Sn5Ge11 (space group Pmm2), +1.5% biaxial strain in the (010) plane by r2SCAN -> mean density of states in a window of roughly ±0.4 eV centred on EF 0.051 states/eV per atom
Sn (space group Pm-3m) by optB88-vdW -> mean density of states in a window of roughly ±0.4 eV centred on EF 0.605 states/eV per atom
Ge3Bi2Te6 (space group R3m), +1% biaxial strain in the (0001) plane, other dimensions held by rev-vdW-DF2 -> mean density of states in a window of roughly ±0.4 eV centred on EF 0.240 states/eV per atom
Pb2Si4C5Ge (space group P3m1, No. 156) by PBEsol -> mean density of states in a window of roughly ±0.4 eV centred on EF 0.157 states/eV per atom
Cu3O4 (space group I41/amd, No. 141) by LDA -> mean density of states in a window of roughly ±0.4 eV centred on EF 0.720 states/eV per atom
Re2Mo2S3Te5 (space group Pm, No. 6) by r2SCAN -> mean density of states in a window of roughly ±0.4 eV centred on EF 0.175 states/eV per atom
GdRu4Ga8 (space group I4/mmm), +3% biaxial strain in the (001) plane, other dimensions held by PBEsol -> mean density of states in a window of roughly ±0.4 eV centred on EF 0.825 states/eV per atom, electron spin polarization in an energy window around EF -2.75 %, largest on-site spin moment 6.783 Bohr magnetons, strain energy Es 27.18 meV/atom, half-trace of the in-plane stress tensor (compression negative) 8.615 GPa
Ba2Mn2Sb2O (space group P63/mmc, No. 194), (0001) plane strained biaxially by +2%, remaining dimensions unchanged by AM05 -> mean density of states in a window of roughly ±0.4 eV centred on EF 0.440 states/eV per atom, electron spin polarization in an energy window around EF -50.17 %, largest on-site spin moment 4.244 Bohr magnetons